Computed values

Task: estimate the HSE06 on r²SCAN geometries result for the nearest metal to an H on metal at an O vacancy holding two H (charge 0) in amorphous InGaZnO4 (cooled at 270 K/ps) (remark: such values missed their lab check; a learned potential made the glass; some sites include a lasting rearrangement of the glass).
Answer: maximum absolute ⁷¹Ga quadrupolar coupling constant C_Q among 8 sites where that atom is Ga 41.8 MHz and 1σ scatter in the magnitude of C_Q(⁷¹Ga) over 8 sites occupied by Ga 11.8 MHz